DFT results

DFT-r2SCAN predicts that a Ta interstitial defect in beta-Si3N4 (net spin 3 μB at charge +2 and 2 μB at charge +1) (remark: such barriers missed their lab check, and real ones can be far lower) has a Marcus electron-capture barrier, q = +2 of 1.42 eV, a classical hole trapping barrier from configuration-coordinate potential energy curves, defect charge +1 before capture of 1.09 eV and a Marcus barrier height for hole trapping at the defect with charge +1 of 1.37 eV.
r2SCAN+rVV10 on rev-vdW-DF2 geometries predicts that an ordered monolayer of the alcohol C12H26O (R-OH → RO* + ½ H2, R = dodecyl) on bare Cu(100) substrate (3.94 molecules per nm², 1 per cell) (remark: this kind of calculation missed its lab check; such changes were mostly too negative) has a Φ_coated − Φ_uncoated of -0.67 eV.
r2SCAN with HSE06 band edges + a polaron self-interaction correction gives a K substitutional on Al in ordered Ga0.125Al0.875N in Cm (an ordered alloy, on the 2a site with 4 N neighbours at a mean 1.90 Å) (remark: a lower state may be missing; such peaks were too low in GaN) a free-to-bound emission peak (radiative electron capture, initial q = -1) of 1.89 eV.
ωB97X-D3(BJ) predicts that gaseous Sb(NCO)3⁻ (doublet, anion of: tris(isocyanato)antimony) has a minimum center–ligand bond length r(Sb–N) of 2.044 Å, a longest Sb–N distance from the central atom to a ligand of 2.283 Å, a N-Sb-N bond angle (min.) of 84 degrees and a maximum bond angle θ(N-Sb-N) of 169 degrees.
r2SCAN+rVV10 predicts that the previously adsorbate-free (110) face of GaAs loaded with 0.7 HBr per square nanometer (1.35 nm² cell) (remark: this method missed its lab check on level shifts) has a HOMO level of the slab's upper half relative to vacuum of -5.42 eV and a vacuum-referenced CBM projected on the upper half of the slab of -4.27 eV.
ωB97M-V//ωB97X-D3(BJ) predicts that the gas-phase dissociation ZrCl3(hmds)⁺ → ZrCl2(hmds)⁺ (rearranged) + Cl (hmds: bis(trimethylsilyl)amido) (remark: not checked against measurements) has an E_diss at 0 K of 1.83 eV.
rev-vdW-DF2 gives the reaction Rh(MeCp)(chd)* + H* → Rh(chd)* + MeCpH* on Rh(100) (MeCpH: 1-methylcyclopentadiene, chd: 1,3-cyclohexadiene) (remark: this method puts whole depositions too far uphill; an adsorbed state has a lower form, perhaps behind a barrier) a reaction energy relative to isolated adsorbed species, without coadsorbate interactions of -2.19 eV.
DFT-HSE06 gives a defect pair of the Si vacancy and a F substitutional on O in zircon (ZrSiO4) (charge 0, spin 1/2, about Cs symmetry, nucleus: Si with 4 O at 1.62 to 1.64 Å, 3.38 Å from the atom with the most spin) (remark: the isotropic part lacks core polarization) a ²⁹Si HFC Axx (principal value of smallest magnitude) of 0.51 MHz, a middle principal silicon-29 HFC value by magnitude of -0.57 MHz and a ²⁹Si A-tensor eigenvalue of greatest magnitude of 0.62 MHz.